r2SCAN gives Ag4Au3Sn2 (C2/m) an EFG Vzz (Sn) of -7.39 ×10²¹ V/m² and an asymmetry parameter η of the Sn EFG tensor of 0.78.

r2SCAN predicts that Sr3Au3Sn (C2/m) has an EFG Vzz (Sn) of 12.8 ×10²¹ V/m² and an asymmetry parameter η of the Sn EFG tensor of 0.32.

r2SCAN gives L12 MnZn3 (Pm-3m) an EFG Vzz (Mn) of 0.63 ×10²¹ V/m², an asymmetry parameter η of the Mn EFG tensor of 0.00, a magnitude of the Mn quadrupole coupling constant of 5.01 MHz, a highest ν_NQR(Mn) of 1.50 MHz, an EFG Vzz (Zn) of 3.21 ×10²¹ V/m² and an asymmetry parameter η of the Zn EFG tensor of 0.00.

r2SCAN+rVV10 predicts that CaCdSnCl6 (P-31c) has an EFG Vzz (Sn) of 0.49 ×10²¹ V/m², an asymmetry parameter η of the Sn EFG tensor of 0.00, an EFG Vzz (Cl) of 8.34 ×10²¹ V/m², an asymmetry parameter η of the Cl EFG tensor of 0.87, a magnitude of the Cl quadrupole coupling constant of 16.5 MHz and a highest ν_NQR(Cl) of 9.21 MHz.